Computed values

At the r2SCAN+rVV10 level, Re lattice-matched in-plane to an Ta(100) substrate (2 ML) shows a Φ of 4.51 eV, a shortest distance between the first layer and substrate Ta atoms of 2.84 Å, a net Bader charge per atom of the first layer of -0.40 e, an abs(ms) per atom in the topmost layer, Hirshfeld partitioning of 0.00 Bohr magnetons and a surface d-band center vs. EF, top layer of -0.76 eV.
At the r2SCAN+rVV10 level, a ruthenium film strained to the in-plane lattice constant of bare cubic TaN(100) (3 ML) (remark: includes a change of the substrate itself; a form with a torn or sheared substrate is lower; a soft, vacancy-free slab, unlike the real crystal; the slab's layers can slide, which moves energies by 0.2 eV) shows a Φ of 4.20 eV, a shortest distance between the first layer and substrate N atoms of 2.10 Å, a net Bader charge per atom of the first layer of -0.26 e, an abs(ms) per atom in the topmost layer, Hirshfeld partitioning of 0.92 Bohr magnetons and a surface d-band center vs. EF, top layer of -1.52 eV.
According to RPBE on rescaled r2SCAN geometries, a free-standing 1.29 nm diameter [110] nanowire of NbAs [I41md] (36 atoms per repeat, as Nb18As18) (remark: this method missed its lab check on elements' work functions; partly reconstructed from the ideal cut) has a work function Φ of 4.32 eV.
According to DFT (r2SCAN), a free-standing 0.22 nm thick (111) film of Rh [Fm-3m] (1 atomic layer) (remark: this method missed its lab check on elements' work functions; magnetic here, unlike the bulk, perhaps spuriously) has a work function Φ of 5.47 eV.